Calculations on the reaction CH3OH* → CH3* + OH* on Mo(110) precovered with 2.7 CH2CHCH2 per nm² (1.12 nm² cell) with rev-vdW-DF2 (remark: this method missed its lab check on clean surfaces' barriers; any barrier to entering the layer is left out; only an estimate, as no saddle converged) yield an energy of the transition state relative to the gas-phase reactant of 0.26 eV.

Calculations on the reaction Ru(C6H6)(tmm)* → Ru(C6H6)* + tmm* on Ru(0001) precovered with 10.1 H per nm² (1.59 nm² cell, tmm: trimethylenemethane) with RPBE//rev-vdW-DF2 (remark: the barrier may be too high, as the path starts above the reactants' lowest state; the search may have missed a lower arrangement of the layer; the path may rise further; any barrier to entering the layer is left out; only an estimate, as no saddle converged) yield an energy of the transition state relative to the gas-phase reactant of 0.90 eV.

With rev-vdW-DF2, we obtain for C–SiI3 bond scission in cyclo[C(CH3)(SiI3)CHCHCHCH]* giving (MeCp)* + SiI3* on Si-terminated HfSi(210) (lattice axes b < c < a) (remark: this method missed its lab check; it probably has a faster way to split; further bonds break past the saddle) an energy of the transition state relative to the gas-phase reactant of -1.98 eV.

With rev-vdW-DF2, we obtain for the reaction Ni(iPr-amd)2* → Ni(CH3CH(CH3)NC(CH3)NC(CH3)CH3)(iPr-amd)* + H* on Al/Ni-terminated NiAl(110) precovered with 0.6 iPr-amd per nm² (1.64 nm² cell, iPr-amd: N,N'-diisopropylacetamidinate) (remark: this method missed its lab check on clean surfaces' barriers; any barrier to entering the layer is left out) an energy of the transition state relative to the gas-phase reactant of -0.29 eV.

With optB88-vdW//rev-vdW-DF2, we obtain for the reaction Rh(hfac)(CO)2* → Rh(CF3C(O)CC(CF3)O)(CO)2* + H* on Rh(111) precovered with 23.5 B per nm² (1.57 nm² cell, hfac: hexafluoroacetylacetonate) (remark: the same calculation in rev-vdW-DF2 missed its lab check on clean surfaces' barriers; the layer has a lower arrangement that the search missed; the barrier may be too high, as the path starts above the reactants' lowest state; the surface itself rearranges; the layer rearranges into a higher form than its reference, and a lower one may exist; the search may have missed a lower arrangement of the layer; only an estimate, as no saddle converged) an energy of the transition state relative to the gas-phase reactant of -1.31 eV and an energy of the transition state less that on the clean surface, both relative to the gas of 0.61 eV.

With RPBE//rev-vdW-DF2, we obtain for the decomposition Al(N(CH3)2)2(EtCp)(a) → Al(N(CH3)2)2(a) + EtCp(a) on the (10-11) facet of Ni2Al3, Al-terminated an energy of the transition state relative to the gas-phase reactant of -0.68 eV.

With optB88-vdW//rev-vdW-DF2, we obtain for the reaction SiH3N(CH3)2* → SiH2N(CH3)2* + H* on Si-terminated PtSi(011) (axes b < a < c) precovered with 3.8 N(CH3)2 per nm² (1.58 nm² cell) (remark: the same calculation in rev-vdW-DF2 missed its lab check on clean surfaces' barriers; any barrier to entering the layer is left out) an energy of the transition state relative to the gas-phase reactant of -0.12 eV.

With RPBE//rev-vdW-DF2, we obtain for the reaction CoCp(CO)2* → Co(cyclo[CCHCHCHCH])(CO)2* + H* on Si-terminated CoSi2(111) precovered with 6.1 Co per nm² (1.49 nm² cell) an energy of the transition state relative to the gas-phase reactant of -0.71 eV and an energy of the transition state less that on the clean surface, both relative to the gas of -1.78 eV.

With rev-vdW-DF2, we obtain for the reaction Cu(Me-amd)* → Cu* + Me-amd* on Al-terminated θ-CuAl2(001) precovered with 21.9 Cu per nm² (1.46 nm² cell, Me-amd: N,N'-dimethylacetamidinate) (remark: this method missed its lab check on clean surfaces' barriers; the layer has a lower arrangement that the search missed; the barrier may be too high, as the path starts above the reactants' lowest state; the surface itself rearranges; counts from the reactant's rearranged layer; the top may be too high, as its layer is in a higher form than the reactant's; the layer is metastable) an energy of the transition state relative to the gas-phase reactant of -3.75 eV.

With RPBE//rev-vdW-DF2, we obtain for the elementary step SiHCl3* → SiCl3* + H* on NbSi2(10-12) (Si termination) with CH3 pre-adsorbed at 7.8 per nm² (1.53 nm² cell) (remark: the surface itself rearranges; the layer rearranges into a higher form than its reference, and a lower one may exist; may include a further rebuilding of the surface; the saddle is mainly another motion than the bond's breaking) an energy of the transition state relative to the gas-phase reactant of 2.15 eV.

Calculations on the reaction Ru(acac)2(CO)2* → Ru(CH3C(O)CC(CH3)O)(acac)(CO)2* + H* on Al-terminated RuAl(100) precovered with 1.9 CH3CH(CH2)CH3 per nm² (1.61 nm² cell, acac: acetylacetonate) with RPBE//rev-vdW-DF2 (remark: any barrier to entering the layer is left out) yield an energy of the transition state relative to the gas-phase reactant of -0.01 eV.

Calculations on the reaction SiHCl3* → SiHCl2* + Cl* on Si-terminated MnP-type RhSi(011) (axes b < a < c) precovered with 12.6 Si per nm² (1.58 nm² cell) with RPBE//rev-vdW-DF2 (remark: the search may have missed a lower arrangement of the layer; the saddle is mainly another motion than the bond's breaking) yield an energy of the transition state relative to the gas-phase reactant of 1.00 eV.

Calculations on the reaction C2H2* → 2 CH* on Al/Co-terminated CoAl(110) precovered with 4.4 CO per nm² (0.91 nm² cell) with r²SCAN+rVV10//rev-vdW-DF2 (remark: the same calculation in rev-vdW-DF2 missed its lab check on clean surfaces' barriers; any barrier to entering the layer is left out; the slab's lower magnetic state isn't used) yield an energy of the transition state relative to the gas-phase reactant of -1.59 eV.

With rev-vdW-DF2, we obtain for the reaction Ir(EtCp)(cod)* → Ir(cod)* + (EtCp)* on Ir(211) precovered with 7.7 CO per nm² (1.82 nm² cell, cod: 1,5-cyclooctadiene) (remark: this method missed its lab check on clean surfaces' barriers; any barrier to entering the layer is left out; DFT didn't follow the whole path) an energy of the transition state relative to the gas-phase reactant of -0.86 eV.

With rev-vdW-DF2, we obtain for the decomposition of Al(CH3)2Cl* to Al(CH3)Cl* + CH3* on the (110) face of IrAl terminated by both aluminum and iridium and carrying 3.9 Al adatoms per square nanometer (1.02 nm² cell) (remark: this method missed its lab check on clean surfaces' barriers; the saddle is mainly another motion than the bond's breaking; further bonds break past the saddle) an energy of the transition state relative to the gas-phase reactant of -1.16 eV.

Calculations on Ta(CH3)3Cl2* dissociation to Ta(CH3)2Cl2* and CH3* on the Al-terminated Al3Ta(110) surface at a precoverage of 17.9 Ta nm⁻² (1.4 nm² cell) with rev-vdW-DF2 (remark: this method missed its lab check on clean surfaces' barriers; DFT didn't follow the whole path; further bonds break past the saddle) yield an energy of the transition state relative to the gas-phase reactant of -5.17 eV.